With GW (G0W0@r2SCAN), we obtain for TiSSe (space group Pnma) (on the lattice of ZrSSe) a calculated electronic band gap of 1.3 eV.
With r²SCAN, we obtain for ε-Ti2N (space group No. 136) (+1.5% strain along [110], no Poisson relaxation) a min. optical phonon freq. at Γ (imag. as negative) of 77.78 cm^-1.
With SG4, we obtain for ZnPt6Sb (space group No. 225) a bulk modulus K of 241 GPa.
Calculations on La3As2S (space group No. 71) with r²SCAN (remark: without LO-TO splitting) yield a top zone-centre optical mode of 216 cm^-1.